With r2SCAN meta-GGA, we obtain for Sn$_4$Ge$_{10}$SiC [P1] (biaxially strained by -1.5% in the (001) plane) a computed band gap of 0.0 eV.
Calculations on Co$_5$Pd [P-3m1] with HISS yield a largest spin moment on one atom of 2.255 μB.